1. Pd3AuB in C2/m: DFT-r2SCAN average atomic basin volume of palladium from Bader analysis 15.2 Å³, average atomic basin volume of gold from Bader analysis 18.8 Å³, average atomic basin volume of boron from Bader analysis 6.8 Å³